Simulation summary

1. Sn6AuCo [R-3, no. 148]: HSE06 electronic DOS in a window of about ±0.4 eV centered on the Fermi energy 0.361 states/eV per atom
2. MnNi7 [Fm-3m], Ti substituting for Mn, 1 in 4: r²SCAN electronic DOS in a window of about ±0.4 eV centered on the Fermi energy 0.939 states/eV per atom, spin polarization near the Fermi level -63.16 %, highest spin moment of any atom 3.643 μB
3. CuLa3 [P4/mmm, no. 123]: LDA+U+SOC electronic DOS in a window of about ±0.4 eV centered on the Fermi energy 1.266 states/eV per atom
4. Cu4Zr3Si4 [C2/m, no. 12], W(Zr) (12-fold site), 1/9 substitution: LDA electronic DOS in a window of about ±0.4 eV centered on the Fermi energy 0.435 states/eV per atom